{"compound": "Nb4GeSe8", "space_group": "P-1", "system": "neutral Ge-on-Nb antisite (site 1 of 2), 26-atom cell, from the pure elements", "method": "LDA", "remark": "doubtful: it includes the strain energy of another functional's geometry", "formation energy [eV]": 3.35}
{"compound": "tetragonal WCoGe2Si2", "space_group": "P4/mmm, No. 123", "method": "HSE06", "elastic constant C33 [GPa]": 403.7, "elastic constant C44 [GPa]": 93.31, "Poisson's ratio (Hill average)": 0.249}
{"compound": "orthorhombic CdMgZnO3", "space_group": "Cmc2_1, No. 36", "method": "MACE-MPA-0 (machine-learned potential)", "transverse speed of sound in a polycrystal [km/s]": 2.454, "elastic Debye temperature [K]": 344.8}
{"compound": "PtCoGe", "space_group": "P3m1", "system": "(11-20) surface, 8.1 Å film", "method": "HSE06", "calculated band gap [eV]": 0.00}